First-principles data

Ru₃Ni₂Al₅ [#10], (001) plane strained biaxially by +1.5% by r²SCAN → average DOS within approximately ±0.2 eV of the Fermi level 0.226 states/eV per atom, total energy per atom referenced to zero strain 6.268 meV per atom, avg. in-plane stress (+ = tension) 5.350 GPa